Calculated properties

r²SCAN+rVV10//rev-vdW-DF2 run on CCCCC(a) → CCC(a) + C2(a) at the Al-terminated Al3Ti(110) surface (remark: not checked against measurements) finished: reaction energy E_rxn, non-interacting separate adsorbates = -0.76 eV
PBEsol ΔSCF on HSE06 geometries run on SiO2 on Si(001) (model 2), Si atom (bonded to 4 Si at 2.33 to 2.35 Å; 3.1 Å from the defect's centre; 6.5 Å into the Si from the interface) at interstitial H (charge +1; 7.3 Å into the Si from the interface) in a stack (remark: atoms' shifts narrowly missed their lab check; one small model of the interface; the frozen core made Si's shifts 12% too large in test molecules) finished: XPS binding-energy shift of Si 2p from the same atom's defect-free value = 0.38 eV, Si 2p chemical shift due to initial-state effects, relative to the same atom in the defect-free system = 0.39 eV, screening part of the defect-induced Si 2p core-level shift (same atom, with vs. without the defect) = -0.01 eV
rev-vdW-DF2//r²SCAN+rVV10 run on amorphous HfO2 with 6.7 OH per nm², reaction Hacac → acac* + H* (by O-H scission; Hacac = acetylacetone (enol)), 1.19 nm² cell (remark: r2SCAN+rVV10 missed its lab check on barriers; one patch of a glass that a learned potential made) finished: activation energy from the adsorbed state = 0.28 eV, E_TS relative to the separated reactants = -0.88 eV
rev-vdW-DF2 run on Hf in place of one Ni atom in the top plane of the Ni-terminated δ-Ni2Si(100) surface, axes b < a < c finished: signed vertical distance of Hf above the clean slab's top atoms = 0.40 Å, distance of Hf from the ideal lattice position = 0.42 Å, closest hafnium–silicon contact distance = 2.60 Å, closest hafnium–nickel contact distance = 2.63 Å, q_Bader(Hf) = 1.25 e, largest atomic displacement in the host lattice = 0.35 Å
LAK on r²SCAN geometries run on amorphous In2O3, O atom (bonded to 3 In at 2.05 to 2.09 Å), defect-free, quenched sample 4 (remark: such values missed their lab check; a learned potential made the glass) finished: ¹⁷O quadrupole coupling constant (C_Q) = 4.11 MHz
rev-vdW-DF2//r²SCAN+rVV10 run on MeNH2 adsorbed on α-cristobalite SiO2(101) with 2.4 OSiMe3 and 2.4 OH per nm², molecular adsorption, coverage 0.61 nm⁻² (remark: not checked against measurements; distant slab atoms move, so it may depend on the cell's size; one of several forms of this termination) finished: adsorption energy E_ads (negative = exothermic) = -0.80 eV
RPBE//rev-vdW-DF2 run on Rh(211) with adsorbed CF2C(O)CC(CF3)O (remark: the same calculation in rev-vdW-DF2 missed its lab check) finished: formation energy relative to H2O(g), CH4(g), HF(g) and H2(g) = 11.68 eV
RPBE//rev-vdW-DF2 run on elementary step SiH2CH3* + * → SiHCH3* + H* on Mo3Si(110) with Si termination (remark: not checked against measurements) finished: reaction energy E_rxn, non-interacting separate adsorbates = 0.15 eV
HSE06 on r²SCAN geometries run on amorphous In-Zn oxide (In:Zn = 1:3), O atom (bonded to 1 In and 3 Zn; 3.89 Å from the defect) at interstitial H (charge -1; as a hydroxyl; nearest metals Zn at 2.2 Å, Zn at 2.4 Å, Zn at 2.4 Å, In at 2.6 Å and Zn at 2.7 Å) (remark: such values missed their lab check; a learned potential made the glass; it may ionize in a larger cell; metals trap two of the electrons, and in HSE06 such forms are almost never as stable as charge +1; includes a lasting rearrangement of the glass) finished: ¹⁷O quadrupole coupling constant (C_Q) = -3.62 MHz
optB86b-vdW on r²SCAN geometries run on Ta2N (P-31m), Au migration by the vacancy mechanism, on Ta's site, paired with a vacancy of Ta (remark: not checked against measurements) finished: solute–vacancy binding enthalpy at 0 K (positive when the pair is bound) = 0.75 eV
r²SCAN+rVV10 run on thin-film Al0.67Sc0.33N(0001) capacitor (wurtzite phase, SrO-terminated SrRuO3(001) electrodes, short-circuited), 8 cation planes thick, ordered alloy with zigzag chains of the rarer cation, cubic perovskite SrRuO3 strained to fit the film, abrupt single-domain model, polarity named as it started, at the interface that the polarization points toward (remark: not checked against measurements; the electrode is strained by up to 6.2%; the film didn't stay uniform, so its phase and any polarization are only the starting ones; an electrode reconstructed) finished: surface density of contacts between the film's Sc and the electrode's Sr = 7.2 per nm², shortest contact distance between film Sc and electrode Sr atoms = 3.34 Å, average Sc(film)–Sr(electrode) contact distance = 3.58 Å
r²SCAN-D4//ωB97X-D3(BJ) run on metathesis reaction ScBr3 + SiH2Cl2 → ScBr2Cl + SiH2BrCl in the gas phase (remark: not checked against measurements) finished: enthalpy of reaction at 298 K = 6.1 kJ mol⁻¹